First-principles data

AgInSiS4 (space group I-4)
functional: HSE
calculated energy gap: 2.84 eV

YSc3In2N6 (yttrium scandium indium nitride) (space group P2/m)
functional: SevenNet-0+D3(BJ) (machine-learned potential)
lowest Γ-point phonon frequency excluding acoustic modes (imaginary reported as negative): 117.7 cm⁻¹

SrAg3Si2 (space group P6/mmm)
functional: r²SCAN
volumetric mass density: 6.434 g/cm3
average distance from each atom to its closest neighbor: 2.768 angstrom
unit-cell edge length a: 5.845 angstrom
lattice parameter c: 4.077 angstrom
average Ag-site bond length (4 nearest neighbors): 2.646 angstrom

Al6GaP3As4 (space group R3m)
functional: r²SCAN
volumetric mass density: 3.392 g/cm3
average distance from each atom to its closest neighbor: 2.403 angstrom
unit-cell edge length a: 3.952 angstrom
lattice parameter c: 67.78 angstrom
average Al-site bond length (4 nearest neighbors): 2.421 angstrom